DFT results

Task: estimate the PBEsol result for a (010)-oriented surface of CuInS2 (Pna2_1, no. 33) (11.6 Å thick layer).
Answer: ionization potential 5.10 eV
In experiments on CuInS2 (I-42d), the ionisation energy is 5.05 eV.

Q: What does N12 give for a (010)-oriented surface of GaAl2AsSb2 (Cm, no. 8) (4.2 Å thick layer)?
A: The ionization potential is 4.87 eV.

Q: What does PBEsol+D3(BJ) give for a (010)-oriented surface of In3Ga2AsSb4 (Cm, no. 8) (8.9 Å thick layer)?
A: The ionization potential is 4.56 eV.

Task: estimate the PBEsol result for a (100)-oriented surface of beta-NaFeO2-type MgSnN2 (5.9 Å thick layer).
Answer: ionization potential 4.95 eV